a mean-field microkinetic model on optB88-vdW//rev-vdW-DF2 (worse than guessing on published processes) predicts that thermal ALD of ZrSi2 on Si-terminated ZrSi2(021) (axes c < a < b) from ZrCl4, then SiHCl3, then H2 (doses: 10 Pa for 2 s then 100 Pa for 10 s then 100 Pa for 10 s, with 5 s purges) (remark: this model missed its lab check; some by-products' volatility is assumed; saturation is unsure, as dense layers rebuild the surface; etching; that may be false, as this functional puts deposition too far uphill; the amount may depend on the film's assumed reach) has a net Si growth per cycle (300 °C) of -7.7 atoms/nm², a net Zr growth per cycle (300 °C) of -3.9 atoms/nm², a net Si growth per cycle (400 °C) of -10 atoms/nm² and a net Zr growth per cycle (400 °C) of -5.0 atoms/nm².
a mean-field microkinetic model on rev-vdW-DF2 (worse than guessing on published processes) predicts that thermal atomic layer deposition of TaSi2 from TaI5 followed by SiH2Cl2 on the Si-terminated TaSi2(10-12) surface (doses: 10 Pa for 2 s then 100 Pa for 10 s, with 5 s purges) (remark: this model missed its lab check; growth from the precursor alone may be false; some by-products' volatility is assumed; etching; that may be false, as this functional puts deposition too far uphill; the amount may depend on the film's assumed reach) has a net Si growth per cycle (300 °C) of -6.2 atoms/nm² and a net Ta growth per cycle (300 °C) of -3.1 atoms/nm².
a mean-field microkinetic model on rev-vdW-DF2 (worse than guessing on published processes) predicts that Ti5Si3-on-Ti5Si3(0001) thermal ALD (Si/Ti-terminated starting surface, TiI4 pulse then SiH3N(CH3)2 pulse) (doses: 10 Pa for 2 s then 100 Pa for 10 s, with 5 s purges) (remark: this model missed its lab check; no growth of Ti5Si3; that may be false, as this functional puts deposition too far uphill) has a net Si growth per cycle (100 °C) of 0.00 atoms/nm² and a net Ti growth per cycle (100 °C) of 0.00 atoms/nm².
a mean-field microkinetic model on r2SCAN+rVV10//rev-vdW-DF2 (worse than guessing on published processes) gives thermal ALD of TiSi2 on Si/Ti-terminated C54-TiSi2(131) (axes a < b < c) from Ti(CH3)2Cp2, then Si2Cl6, then H2 (doses: 10 Pa for 2 s then 100 Pa for 10 s then 100 Pa for 10 s, with 5 s purges) (remark: this model missed its lab check; the model has no sink for the precursor's carbon, so any that stays limits growth; no growth of TiSi2, with solid SiC favoured; that may be false, as this functional puts deposition too far uphill; not yet steady) a net Si growth per cycle (300 °C) of 0.0069 atoms/nm² and a net Ti growth per cycle (300 °C) of 0.0062 atoms/nm².
a mean-field microkinetic model on r2SCAN+rVV10//rev-vdW-DF2 (worse than guessing on published processes) predicts that three-step thermal ALD of NiSi2 with Ni(CH2CHCH2)2, SiCl4 and H2 pulses, in that order, on Si-terminated NiSi2(111) (doses: 10 Pa for 2 s then 100 Pa for 10 s then 100 Pa for 10 s, with 5 s purges) (remark: this model missed its lab check; growth from the precursor alone may be false; the model has no sink for the precursor's carbon, so any that stays limits growth; saturation is unsure, as dense layers rebuild the surface; unlimited, CVD-like growth from an endless supply of gas, off the film's composition, with solid C favoured) has a net Si growth per cycle (300 °C) of 0.00 atoms/nm².
a mean-field microkinetic model on rev-vdW-DF2 (worse than guessing on published processes) predicts that thermal ALD of TiSi on Si-terminated TiSi(210) (axes b < c < a) from TiCpCl3, then Si2Cl6, then H2 (doses: 10 Pa for 2 s then 100 Pa for 10 s then 100 Pa for 10 s, with 5 s purges) (remark: this model missed its lab check; the model has no sink for the precursor's carbon, so any that stays limits growth; some by-products' volatility is assumed; no growth of TiSi, with solid TiC favoured; that may be false, as this functional puts deposition too far uphill) has a net Si growth per cycle (100 °C) of 0.00 atoms/nm² and a net Ti growth per cycle (100 °C) of 0.00 atoms/nm².